Calculations on the gas-phase reaction Ti(C5Me5)(OiPr)3 → Ti(C5Me5)(OH)(OiPr)2 + propene with r2SCAN-D4//PBE0-D3(BJ) (remark: not checked against measurements) yield an activation enthalpy at 298 K (one step) of 226.8 kJ/mol. With ωB97M-V//ωB97X-D3(BJ), we obtain for the formation of CH3SiH2Si(CH3)2CH3 from Si(CH3)4 and SiH2 via gas-phase insertion (remark: this method missed its lab check on activation energies) an activation enthalpy at 298 K (from separated reactants, singlet path) of 43.4 kJ/mol. With r2SCAN-D4//ωB97X-D3(BJ), we obtain for the gas-phase reaction HfCpCl3 + Si(OH)(NH2)3 → Hf(OSi(NH2)3)Cl3 + CpH (second reactant: a molecular model of a silanol on nitride; surface modeled: silicon nitride) (remark: not checked against measurements; another of the model's groups binds in the highest saddle, which may lie too low) an activation enthalpy at 298 K (from separated reactants, singlet path) of -0.2 kJ/mol. Calculations on the gas-phase oxidative addition IrCp(CO) + CH4 → IrH(CH3)Cp(CO) with PBE0-D3(BJ)//ωB97X-D3(BJ) (remark: the same calculation in ωB97M-V missed its lab check on activation energies; strong spin-orbit coupling is left out) yield an activation enthalpy at 298 K (from separated reactants, triplet path) of 132.0 kJ/mol. Calculations on the gas-phase reaction MoCp(allyl)(CO)2 + H2 → MoCpH(CO)2 + propene with CCSD(T)//PBE0-D3(BJ) (remark: not checked against measurements; oxidative addition wasn't searched) yield an activation enthalpy at 298 K (one step, from separated reactants) of 226.6 kJ/mol. With ωB97M-V//ωB97X-D3(BJ), we obtain for the gas-phase ligand exchange Ga(CH3)3 + BCl3 → Ga(CH3)2Cl + BCl2CH3 (remark: not checked against measurements) an activation enthalpy at 298 K (from separated reactants, singlet path) of 18.9 kJ/mol. With CCSD(T)//ωB97X-D3(BJ), we obtain for the gas-phase reaction CH3CH2SH + cyclo[CH2SiH2CH2SiH2] → CH3CH2SSiH2CH2SiH2CH3 (second reactant: a molecular model of a carbosilane ring of two Si; surface modeled: a low-k organosilicate) (remark: not checked against measurements) an activation enthalpy at 298 K (from separated reactants, singlet path) of 170.2 kJ/mol. With PBE0-D3(BJ), we obtain for the gas-phase reaction SiMe3(NHSiMe3) + HF → SiMe3F + SiMe3(NH2) (remark: not checked against measurements; the barrier from the reactants' complex may be much higher) an activation enthalpy at 298 K (one step, from separated reactants) of 40.6 kJ/mol and an activation entropy at 298 K and 1 bar (one step, from separated reactants) of -154 J/(mol K). Calculations on the gas-phase reaction Zr(MeCp)(OtBu)3 → Zr(MeCp)(OH)(OtBu)2 + Me2C=CH2 with PBE0-D3(BJ) (remark: not checked against measurements) yield an activation enthalpy at 298 K (one step) of 241.8 kJ/mol and an activation entropy at 298 K and 1 bar (one step) of -5 J/(mol K). Calculations on the gas-phase reaction Mo(cyclo[CH2CHCHCHCHCHCH])(CO)2 + Si(NH2)4 → MoH(cyclo[CH2CHCHCHCHCHCH])(NHSi(NH2)3)(CO)2 (second reactant: a molecular model of an amino group; surface modeled: silicon nitride) with ωB97M-V//ωB97X-D3(BJ) (remark: not checked against measurements) yield an activation enthalpy at 298 K (from separated reactants, singlet path) of 27.0 kJ/mol. With ωB97M-V//PBE0-D3(BJ), we obtain for the gas-phase reaction SnH3(SMe) → SnH2 + MeSH (remark: not checked against measurements) an activation enthalpy at 298 K (one step) of 183.7 kJ/mol, a Gibbs energy of activation at 298 K and 1 bar (one step) of 184 kJ/mol, a Gibbs energy of activation at 500 K and 1 bar (one step) of 183 kJ/mol and a Gibbs energy of activation at 700 K and 1 bar (one step) of 183 kJ/mol. With PW6B95-D3(BJ)//ωB97X-D3(BJ), we obtain for the gas-phase formation of MoO2ClF and HF from MoO2F2 and HCl by protonolysis (remark: the same calculation in ωB97M-V missed its lab check on activation energies) an activation enthalpy at 298 K (from separated reactants, singlet path) of 38.3 kJ/mol. With PBE0-D3(BJ), we obtain for the gas-phase reaction Hf(iBu)4 → HfH(iBu)3 + Me2C=CH2 (remark: not checked against measurements; the saddle lies below the separated products) an activation enthalpy at 298 K (one step) of 100.8 kJ/mol and an activation entropy at 298 K and 1 bar (one step) of -16 J/(mol K). Calculations on the gas-phase reaction GeCp2 + H2O → GeCp(OH) + CpH with ωB97M(2)//PBE0-D3(BJ) (remark: not checked against measurements; the barrier from the reactants' complex may be much higher) yield an activation enthalpy at 298 K (one step, from separated reactants) of 56.1 kJ/mol. Calculations on the gas-phase reaction GeCl3(NMe2) → GeHCl3 + MeN=CH2 with r2SCAN-D4//PBE0-D3(BJ) (remark: not checked against measurements) yield an activation enthalpy at 298 K (one step) of 287.1 kJ/mol. With ωB97M-V//PBE0-D3(BJ), we obtain for the gas-phase reaction Zr(iPr)(OMe)3 → ZrH(OMe)3 + propene (remark: not checked against measurements) an activation enthalpy at 298 K (one step) of 132.6 kJ/mol, a Gibbs energy of activation at 298 K and 1 bar (one step) of 138 kJ/mol, a Gibbs energy of activation at 500 K and 1 bar (one step) of 141 kJ/mol and a Gibbs energy of activation at 700 K and 1 bar (one step) of 143 kJ/mol.